Calculated properties

Fe₂LaSi(112̄0) slab (R3m), 3.9-Å-thick slab by HSE06 => density of electronic states g(E) within roughly 0.2 eV on either side of the Fermi level 0.223 states/eV per atom, electron spin polarization in an energy window around EF -73.90 %, max. atomic spin moment ms 2.897 μB
HfTiN2 (I41/amd), (001) surface, 8.7 Å film by LDA => density of electronic states g(E) within roughly 0.2 eV on either side of the Fermi level 0.437 states/eV per atom
Hf2TaGe2 (P4/mbm), (101) surface, 9.8 Å film by GAM => density of electronic states g(E) within roughly 0.2 eV on either side of the Fermi level 0.587 states/eV per atom
Co₂Ge₂NiPd(112̄0) slab (P3m1), 4.0-Å-thick slab by optB86b-vdW => density of electronic states g(E) within roughly 0.2 eV on either side of the Fermi level 0.987 states/eV per atom, electron spin polarization in an energy window around EF -47.46 %, max. atomic spin moment ms 1.519 μB
CaPtSi (Pnma), (010) surface, 4.3 Å film by r2SCAN+SOC => density of electronic states g(E) within roughly 0.2 eV on either side of the Fermi level 0.545 states/eV per atom
Au₂BiIn₂Sn(112̄0) slab (R3m), 9.3-Å-thick slab by r2SCAN => density of electronic states g(E) within roughly 0.2 eV on either side of the Fermi level 0.478 states/eV per atom
As₂NiTi₆, (101̄0) surface slab, around 12 Å in thickness, indices relative to the ordered structure's axes, outermost Ti exchanged for Nb by HSE06 => density of electronic states g(E) within roughly 0.2 eV on either side of the Fermi level 0.693 states/eV per atom
AuCuSi(110) slab (F4̄3m), 6.1-Å-thick slab by r2SCAN => density of electronic states g(E) within roughly 0.2 eV on either side of the Fermi level 0.384 states/eV per atom
Ba₂EuO₆Re(110) slab (Fm3̄m), 8.9-Å-thick slab by PBEsol (remark: not the ground state) => density of electronic states g(E) within roughly 0.2 eV on either side of the Fermi level 0.560 states/eV per atom, electron spin polarization in an energy window around EF 42.17 %, max. atomic spin moment ms 6.404 μB
CoHfSi₂Zr(010) slab (C2/m), 7.7-Å-thick slab by PBEsol => density of electronic states g(E) within roughly 0.2 eV on either side of the Fermi level 0.967 states/eV per atom
Fe₂Ir₃Zn(101) slab (P4/mmm), 5.2-Å-thick slab by PBEsol => density of electronic states g(E) within roughly 0.2 eV on either side of the Fermi level 1.142 states/eV per atom, electron spin polarization in an energy window around EF 1.94 %, max. atomic spin moment ms 2.739 μB
Mg4Ag5Bi (P4/mmm), (110) surface, 4.8 Å film by HISS (remark: doubtful) => density of electronic states g(E) within roughly 0.2 eV on either side of the Fermi level 0.341 states/eV per atom
Zr3Au (P4/mmm), (110) surface, 9.0 Å film by HISS+SOC => density of electronic states g(E) within roughly 0.2 eV on either side of the Fermi level 0.914 states/eV per atom
AlLa₂Pd₆, (101̄0) surface slab, around 10 Å in thickness, indices relative to the ordered structure's axes, outermost La exchanged for Y by HSE06 => density of electronic states g(E) within roughly 0.2 eV on either side of the Fermi level 0.322 states/eV per atom
La4RuIr (Cmmm), (010) surface, 14.2 Å film by r2SCAN+SOC => density of electronic states g(E) within roughly 0.2 eV on either side of the Fermi level 0.745 states/eV per atom
AgNi₂Sn(100) slab (Ama2), 6.6-Å-thick slab by r2SCAN => density of electronic states g(E) within roughly 0.2 eV on either side of the Fermi level 0.662 states/eV per atom
Al₆Cu₂NiPt(010) slab (Cm), 8.3-Å-thick slab by MS0 => density of electronic states g(E) within roughly 0.2 eV on either side of the Fermi level 0.330 states/eV per atom
AlIrMnNb(110) slab (F4̄3m), 4.3-Å-thick slab by HISS => density of electronic states g(E) within roughly 0.2 eV on either side of the Fermi level 0.276 states/eV per atom, electron spin polarization in an energy window around EF 41.51 %, max. atomic spin moment ms 3.984 μB
Rb2OsCl4Br2 (I4/mmm) by LDA => density of electronic states g(E) within roughly 0.2 eV on either side of the Fermi level 0.625 states/eV per atom, electron spin polarization in an energy window around EF -95.42 %, max. atomic spin moment ms 1.408 μB
Ti2Zn5Si (Pbam), (100) surface, 10.9 Å film by rev-vdW-DF2 => density of electronic states g(E) within roughly 0.2 eV on either side of the Fermi level 0.626 states/eV per atom
Ca₄In₅Y(110) slab (P4/mmm), 5.4-Å-thick slab by r2SCAN => density of electronic states g(E) within roughly 0.2 eV on either side of the Fermi level 0.790 states/eV per atom
AlAs₃In₅Sb₃(110) slab (Amm2), 8.2-Å-thick slab by PBEsol => density of electronic states g(E) within roughly 0.2 eV on either side of the Fermi level 0.311 states/eV per atom
Au₃CuGa₂(010) slab (Pmmn), 10.7-Å-thick slab by GAM => density of electronic states g(E) within roughly 0.2 eV on either side of the Fermi level 0.315 states/eV per atom
TiVInC (P63mc) by HSE06 => density of electronic states g(E) within roughly 0.2 eV on either side of the Fermi level 0.382 states/eV per atom